Formula	Space group	Case	Functional	Remark	Result
SrBi₂O₄ (strontium bismuth oxide)	C2/m	(100) biaxial strain, ε = -1%	HSE06+D3	-	mean atomic volume 18.6 Å3/atom
MgAl₂Se₄ (magnesium aluminum selenide)	Ima2	chemically ordered, Ima2	BEEF-vdW	-	mean atomic volume 26.0 Å3/atom
Cr-Mn-Al compound Cr₂Mn₄Al₃	P3̄m1	-	PET-OMat-S (machine-learned potential)	-	Voigt–Reuss–Hill shear modulus 88.13 GPa; isotropic Young's modulus in the Voigt–Reuss–Hill (VRH) scheme 220.5 GPa; elastic constant C11 276.9 GPa; elastic constant C12 95.33 GPa; elastic constant C13 64.36 GPa; elastic constant C33 328.8 GPa
In₂Ga₂BAs₅	R3m	(0001) biaxial strain, ε = -1.5%	DFT (PBEsol)	-	D(E) averaged from about 0.2 eV below to about 0.2 eV above E_F 0.046 states/eV per atom; elastic strain energy 4.550 meV/atom; avg. in-plane stress (+ = tension) -2.115 GPa
CaRuAs (calcium ruthenium arsenide)	P4/nmm	-	HSE06+D3(BJ)	-	mean atomic volume 18.6 Å3/atom
Ta-Fe-Ga compound TaFe₆Ga	P4/mmm	-	TM	-	total magnetic moment per atom 1.46 μB/atom
Zr-Pt-Ga-Al compound Zr₂Pt₂GaAl	P6̄m2	[11̄00], [0001] shear strain component = +2.25%	PET-OMat-S (machine-learned potential)	-	elastic strain energy 0.977 meV/atom; shear component of the stress tensor 0.826 GPa
NaYSSe	R3m	[0001], [11̄00] shear strain component = +3%	r2SCAN meta-GGA	-	E_onset (α = 10 μm⁻¹) 3.328 eV; power reflection coefficient at 589 nm 18.66 %; refractive index n (λ = 589 nm) 2.521; imaginary part of the refractive index at 589 nm 0.000; refractive index n (λ = 193 nm) 2.261; imaginary part of the refractive index at 193 nm 1.709
V₃PtB₄ (vanadium platinum boride)	Pmmm	(001) biaxial strain, ε = -3%	PBEsol+DMFT	-	largest long-lived d-shell local moment in the paramagnetic state 0.260 μ_B; highest instantaneous on-site magnetic moment of the d electrons 1.811 μ_B; quasiparticle mass enhancement 1.204
AgAu₅P (silver gold phosphide)	P4/mmm	lattice parameters set to MgAu₅P values	OFR2	-	theoretical bandgap 0.00 eV
CaIn2GeO6	R3	R3 order with 60% unlike pairs	HSE06 hybrid DFT	doubtful: it includes the strain energy of another functional's geometry	formation energy per atom -1.91 eV per atom
C₂₂H₁₀Cl₄N₂	P1̄	at 6 GPa	r2SCAN+rVV10	-	directionally averaged hole effective mass (harmonic mean) 1.219 m0
MgAl₂GeO₆	P3̄m1	lattice parameters set to MgAl₂SnO₆ values	B3PW91	-	theoretical bandgap 0.78 eV
Ge₂H₈N₂	P2₁/c	-	HSE06+D3	-	mean atomic volume 11.4 Å3/atom
C₁₈H₄Cl₄As₄S₄	P1̄	ε_[001] = +3%, uniaxial	HSE06+D3(BJ)	-	theoretical minimum vertical band gap 1.607 eV
TiNbSi₂As₂	P4mm	-	rev-vdW-DF2	doubtful: it includes the strain energy of another functional's geometry	formation energy per atom -0.63 eV per atom
C2I4O2Pt2	C2/c	+1.6% biaxial strain in the (010) plane	r2SCAN+D3(BJ)	doubtful	directionally averaged hole effective mass (harmonic mean) 1.886 m0
Sr₂SnBr₈ (strontium tin bromide)	C2/m	-	r2SCAN meta-GGA	-	average distance from the Br site to its first coordination shell 2.885 Å
Sc₈BiSbTe₆	Fmm2	-	HSE06 hybrid DFT	-	D(E) averaged from about 0.4 eV below to about 0.4 eV above E_F 0.441 states/eV per atom
Ti4Mn3Pd	P4/mmm	-1.6% uniaxial strain along [110]	r2SCAN meta-GGA	doubtful: the cell may not be fully relaxed	shortest Mn–neighbor distance in the first coordination shell 2.581 Å; largest Mn–ligand distance in the first coordination shell 2.675 Å
MgHgTe₂ (magnesium mercury telluride)	Pmn2₁	-	SevenNet-0 (machine-learned potential)	-	mean atomic volume 35.7 Å3/atom
FeNi6Cu	P4/mmm	-	PET-OMat-S (machine-learned potential)	-	bulk modulus B_0 187 GPa
VSi₄ (vanadium silicide)	Im3̄m	-	mBEEF	-	D(E) averaged from about 0.2 eV below to about 0.2 eV above E_F 0.465 states/eV per atom
La₂CrAlO₆ (lanthanum chromium aluminum oxide)	P4/mmm	-	HSE06 hybrid DFT	not the ground state	formation energy per atom -3.22 eV per atom